Computed values

pristine monoclinic HfO2(001), etch step (*F)3(*O)2(*OH)HfF → the surface without it + HfF4(g) (HfF4 leaving; once the site has reacted with 4 HF), 1.06 nm² cell
functional: RPBE//r2SCAN+rVV10
remark: not checked against measurements; the surface is metastable, as it has a lower form
ΔE to the separated products: 1.00 eV
desorption energy of the volatile product: 1.21 eV

CH3CH(CH3)CH3 adsorbed on the Al/Sc-terminated Al3Sc(111) surface
functional: detailed balance with unit sticking on optB88-vdW//rev-vdW-DF2
remark: the same calculation in rev-vdW-DF2 missed its lab check on binding energies
log₁₀ of the desorption rate coefficient in s⁻¹ at 200 °C: 10.1
log₁₀ of the desorption rate coefficient in s⁻¹ at 300 °C: 10.9
log₁₀ of the desorption rate coefficient in s⁻¹ at 400 °C: 11.5

bare Pnma-NiSi(010) (shortest cell edge along b), surface Ni atom (bonded to 4 Si, and to C and Co of the adsorbate; level with the adsorbate-free surface's top heavy atom) beside intact adsorbed CoCp(CO)2, coverage 0.89 per nm²
functional: r2SCAN on r2SCAN+rVV10 geometries
remark: the thin slab distorts; the surface is metastable, as it has a lower form; partly dissociated, with a bond stretched by over 18%; a bond of the surface opens
ground-state QTAIM charge of Ni: -0.35 e
final-state partial charge on Ni from Bader analysis, including the charge of the core hole: -0.02 e

tetragonal CuAl2 [I4/mcm, no. 140], C_i-N_i defect pair, θ phase structure, 96-site supercell, 4.95 Å apart, sharing no host neighbours, C beside 4 Al, N beside 4 Al
functional: RPBE on rescaled r2SCAN geometries
remark: not checked against measurements; may not be converged with the k-mesh
binding energy (positive for attraction): -0.001 eV

InGaZnO4 (amorphous, low density, 5.53 g/cm³), O atom (neighbours Ga at 1.84 Å (which has 4 O), Zn at 1.96 Å (4 O), In at 2.15 Å (5 O)), defect-free, quenched sample 4, 1 eV broadening, energy scale calibrated to ZnO's measured peak
functional: r2SCAN with half a core hole
remark: not checked against measurements; a learned potential made the glass
O K-edge XANES peak height (absolute cross section, peak 1 of 4): 1.03 Mb
peak absorption cross section at the oxygen K edge (2nd peak out of 4): 0.97 Mb
oxygen K-edge X-ray absorption cross section at peak 3 of 4: 0.70 Mb
O K-edge absorption cross section at the 4th of 4 peaks: 0.55 Mb

cubic PtAl2 [Fm-3m, no. 225], one Cl atom captured by the Pt monovacancy, Cl next to 8 Al
functional: r²SCAN
remark: not checked against measurements; a lower, broken-up form of the interstitial isn't counted
interstitial Cl–vacancy binding energy without zero-point correction (positive = attractive): 4.16 eV
ZPE-corrected binding energy of interstitial chlorine to the vacancy (positive for attraction): 4.18 eV

the Si vacancy on Pd/Si-terminated Fe2P-type Pd2Si(10-10), ideal cut, lowest-energy termination
functional: r²SCAN
remark: not checked against measurements; the crystal distorts easily, so it may depend on the cell
effective formation energy with chemical potentials set by the stoichiometric bulk crystal at 300 °C: 0.58 eV

hexagonal Os [P6_3/mmc, no. 194], O hopping between interstitial positions, at the highest saddle for diffusion in three dimensions, O next to 4 Os
functional: r²SCAN
O Bader charge: -0.97 e
Bader atomic volume of oxygen: 6.8 Å^3

Si(100)-(2×1):H with one H per dimer Si, ordered monolayer of the alkene C14H25F3 (Si-H* + R-CH=CH2 → Si-CH2CH2R*, R = 12,12,12-trifluorododecyl), 3.38 molecules per nm², 2 per cell
functional: BEEF-vdW on rev-vdW-DF2 geometries
remark: this kind of calculation missed its lab check; such changes were mostly too negative
work function change upon coating (vacuum level shift, no band bending): 0.51 eV

amorphous SiO2 with 4.1 OH per nm², etch step (*O)3Si(OH) + HF(g) → (*O)3SiF + H2O(g) (HF replacing OH), at a site where one Si atom starts bonded to O at 1.60, O at 1.63, O at 1.64, O at 1.64 Å, 1.45 nm² cell
functional: RPBE//r2SCAN+rVV10
remark: r2SCAN+rVV10 missed its lab check on barriers; one patch of a glass that a learned potential made; one site of one small amorphous model; the surface is metastable, as it has a lower form
activation energy Ea, referenced to the adsorbed state: 1.32 eV
ETS relative to the separated reactants: 1.04 eV
barrier for the reverse step, starting from the adsorbed products: 1.05 eV

skutterudite RhP3, r2SCAN structure
functional: r2SCAN + SOC + Boltzmann transport with a constant mean free path
remark: not checked against measurements; its Fermi surface is small, so slight doping could change this greatly
orbital magnetoresistance with the field perpendicular to the current (three-axis average, field × mean free path = 100 T nm): 2.5 %
orbital magnetoresistance with the field perpendicular to the current (three-axis average, field × mean free path = 1000 T nm): 140 %
longitudinal orbital magnetoresistance Δρ/ρ at Bℓ = 100 T nm, averaged over three axes: 0.37 %
longitudinal orbital magnetoresistance Δρ/ρ at Bℓ = 1000 T nm, averaged over three axes: 4.9 %

near-interface oxygen vacancy in a-SiO2/a-InGaZnO4, 3.2 Å into the amorphous SiO2 from interface 1, at a site bonded to 2 Si
functional: HSE
remark: one site in one model
total spin magnetic moment (q = +1): 1 μ_B
closest Si–Si distance across the vacancy at charge +1: 2.84 Å
highest Hirshfeld atomic spin density, on Si, q = +1: 0.31 μ_B

solid Zr(C8H14NO2)2(OtBu)2 (C8H14NO2 has SMILES CC1(C)COC(C(C)(C)[O-])=N1), molecular crystal, space group P21/c, 4 formula units per primitive cell, an ordered model of a disordered crystal
functional: rev-vdW-DF2
remark: this method missed its lab check on differences between like compounds; this functional's sublimation energies depend on the pseudopotentials
electronic sublimation energy (no vibrational corrections): 135.3 kJ mol⁻¹
ΔH_subl at 298 K (est., static energy less 2RT): 130.3 kJ mol⁻¹
cohesive energy of the crystal relative to unrelaxed molecules: 140.7 kJ mol⁻¹
molecular relaxation energy (gas-phase minimum minus isolated molecule at its crystal geometry): -5.4 kJ mol⁻¹

gaseous YOCl, name: chlorooxoyttrium
functional: PBE0-D3(BJ)//ωB97X-D3(BJ)
remark: not checked against measurements
vertical IE: 9.19 eV
adiabatic ionization energy: 8.76 eV
vertical EA: 1.32 eV
adiabatic EA: 1.40 eV
negative-ion vertical detachment energy: 1.46 eV

wurtzite-type AlN with magnesium substituted on 16.7% and tin on 16.7% of the cation sites, stress-free, one quasi-random Al32Mg8Sn8N48 cell, single domain
functional: r2SCAN+rVV10
remark: not checked against measurements
piezoelectric stress coefficient e33: 1.55 C/m2
piezoelectric stress coefficient e31: -0.64 C/m2
piezoelectric stress coefficient e15: -0.37 C/m2
substrate-clamped piezoelectric coefficient (e31,f): -1.14 C/m2

zinc blende GaP, Ga-site Co, with the pure elements as reservoirs
functional: rev-vdW-DF2 with HSE06 band edges
remark: not checked against measurements
midgap formation energy: 1.23 eV
thermodynamically stable charge state at EF = E_VBM + Eg/2: -1 e